{"formula": "amorphous multicomponent oxide with In, Ga and Zn cations in a mole ratio of 1:3:2", "case": "Ga atom (neighbours O at 1.80, 1.90 and 1.92 Å; nearest metal In at 3.03 Å; 2.33 Å from the defect) with the most spin in its sphere at an O vacancy holding one H (charge 0; as H on metal; the missing O was bonded to 1 In and 3 Ga; nearest metals Ga at 1.7 Å, In at 2.2 Å, Ga at 2.3 Å, Ga at 2.4 Å and Ga at 3.0 Å)", "xc": "HSE06 on r2SCAN geometries", "remark": "a learned potential made the glass; this form is never the stable one in HSE06", "s-projected atomic spin population (PAW sphere) [electrons]": 0.083, "p component of the local spin magnetization in the PAW sphere [electrons]": 0.099, "local d spin magnetization in the PAW sphere [electrons]": 0.011}
{"formula": "amorphous In-Ga-O with In:Ga = 1:2", "case": "O atom (neighbours Ga at 1.86 Å (which has 4 O), In at 2.07 Å (4 O), In at 2.08 Å (5 O); 1.92 Å from the defect) at an O vacancy (charge +1; the missing O was bonded to 4 In; nearest metals In at 2.2 Å, In at 2.3 Å, In at 2.3 Å, Ga at 3.3 Å and Ga at 3.6 Å)", "xc": "LAK on r2SCAN geometries", "remark": "a learned potential made the glass; it may ionize in a larger cell; this form is never the stable one in HSE06", "s-projected atomic spin population (PAW sphere) [electrons]": 0.012, "p component of the local spin magnetization in the PAW sphere [electrons]": 0.044}